Simulation summary

r²SCAN+rVV10 run on C13H20O2 (Cc, no. 9) finished: 2p orbital population per C atom (occupied states) = 2.9, band center ε_2p − E_VBM of occupied C states = -4.47 eV, 1s orbital population per H atom (occupied states) = 0.7, band center ε_1s − E_VBM of occupied H states = -4.89 eV, 2p orbital population per O atom (occupied states) = 4.7, band center ε_2p − E_VBM of occupied O states = -3.49 eV
r2SCAN run on NbAuZn4 (P6/mmm, no. 191) finished: 4d orbital population per Nb atom (occupied states) = 5.3, occupied Nb 4d band center relative to the Fermi level = -2.11 eV, 5d orbital population per Au atom (occupied states) = 9.7, occupied Au 5d band center relative to the Fermi level = -4.98 eV, 3d orbital population per Zn atom (occupied states) = 10, occupied Zn 3d band center relative to the Fermi level = -7.72 eV
r2SCAN run on Mo3Cr3B4 (Amm2, no. 38) finished: 4d orbital population per Mo atom (occupied states) = 5.1, occupied Mo 4d band center relative to the Fermi level = -3.78 eV, 3d orbital population per Cr atom (occupied states) = 5.0, occupied Cr 3d band center relative to the Fermi level = -2.53 eV, 2p orbital population per B atom (occupied states) = 2.5, occupied B 2p band center relative to the Fermi level = -4.59 eV
r²SCAN+rVV10 run on CaLaAgTe2Se (Cmcm, no. 63) finished: 4d orbital population per Ag atom (occupied states) = 9.8, band center ε_4d − E_VBM of occupied Ag states = -4.30 eV, 5d orbital population per La atom (occupied states) = 2.0, 4f orbital population per La atom (occupied states) = 0.2, band center ε_4f − E_VBM of occupied La states = -1.34 eV, 5s orbital population per Te atom (occupied states) = 1.8
r2SCAN run on LaRuZn (P-62m) finished: 3d orbital population per Zn atom (occupied states) = 9.9, occupied Zn 3d band center relative to the Fermi level = -7.07 eV
r2SCAN run on EuYPd2 (Amm2) finished: 5d orbital population per Eu atom (occupied states) = 1.7, occupied Eu 5d band center relative to the Fermi level = -2.36 eV, 4f orbital population per Eu atom (occupied states) = 6.8, occupied Eu 4f band center relative to the Fermi level = -0.35 eV, 4d orbital population per Y atom (occupied states) = 1.7, occupied Y 4d band center relative to the Fermi level = -2.26 eV
r2SCAN run on CdNbO3F (P21/m) finished: 4d orbital population per Cd atom (occupied states) = 10, band center ε_4d − E_VBM of occupied Cd states = -5.74 eV, 4d orbital population per Nb atom (occupied states) = 2.5, band center ε_4d − E_VBM of occupied Nb states = -3.09 eV, 2p orbital population per O atom (occupied states) = 4.9, band center ε_2p − E_VBM of occupied O states = -1.82 eV
r2SCAN run on MnSn3 (Cmce, no. 64) finished: 3d orbital population per Mn atom (occupied states) = 5.7, occupied Mn 3d band center relative to the Fermi level = -2.86 eV, 5s orbital population per Sn atom (occupied states) = 1.5, occupied Sn 5s band center relative to the Fermi level = -7.19 eV, 5p orbital population per Sn atom (occupied states) = 2.6, occupied Sn 5p band center relative to the Fermi level = -3.12 eV
r²SCAN+rVV10 run on LiGeSbF6 (P3, no. 143) finished: 4s orbital population per Ge atom (occupied states) = 1.7, band center ε_4s − E_VBM of occupied Ge states = -3.26 eV, 4p orbital population per Ge atom (occupied states) = 1.0, band center ε_4p − E_VBM of occupied Ge states = -3.09 eV, 5s orbital population per Sb atom (occupied states) = 1.6, band center ε_5s − E_VBM of occupied Sb states = -5.80 eV
r2SCAN run on TiVCu4Al2 (P4/mmm) finished: 3d orbital population per Ti atom (occupied states) = 3.1, occupied Ti 3d band center relative to the Fermi level = -2.39 eV, 3d orbital population per V atom (occupied states) = 4.0, occupied V 3d band center relative to the Fermi level = -1.86 eV, 3d orbital population per Cu atom (occupied states) = 9.7, occupied Cu 3d band center relative to the Fermi level = -3.95 eV
r2SCAN run on SrAgSn (Pnma, no. 62) finished: 4d orbital population per Ag atom (occupied states) = 9.8, occupied Ag 4d band center relative to the Fermi level = -4.80 eV, 5s orbital population per Sn atom (occupied states) = 1.7, occupied Sn 5s band center relative to the Fermi level = -7.14 eV, 5p orbital population per Sn atom (occupied states) = 3.7, occupied Sn 5p band center relative to the Fermi level = -1.70 eV
r2SCAN run on Zr2Ni2InSb (I-42d) finished: 5p orbital population per In atom (occupied states) = 2.6, band center ε_5p − E_VBM of occupied In states = -1.77 eV, 5s orbital population per Sb atom (occupied states) = 1.5, band center ε_5s − E_VBM of occupied Sb states = -10.07 eV, 5p orbital population per Sb atom (occupied states) = 3.7, band center ε_5p − E_VBM of occupied Sb states = -3.42 eV
r2SCAN run on BaLa4Al5 (P4/mmm, no. 123) finished: 5p orbital population per Ba atom (occupied states) = 5.9, occupied Ba 5p band center relative to the Fermi level = -13.91 eV, 5d orbital population per La atom (occupied states) = 2.3, occupied La 5d band center relative to the Fermi level = -1.88 eV, 4f orbital population per La atom (occupied states) = 0.2, occupied La 4f band center relative to the Fermi level = -0.98 eV
r²SCAN+rVV10 run on C7H5NO5Sr (P-1, no. 2) finished: 1s orbital population per H atom (occupied states) = 0.6, band center ε_1s − E_VBM of occupied H states = -5.87 eV
r²SCAN+rVV10 run on CaI4 (P-1, no. 2) finished: 5p orbital population per I atom (occupied states) = 5.3, band center ε_5p − E_VBM of occupied I states = -1.77 eV
r2SCAN run on YAgIn3 (I4mm) finished: 5p orbital population per In atom (occupied states) = 2.3, occupied In 5p band center relative to the Fermi level = -3.36 eV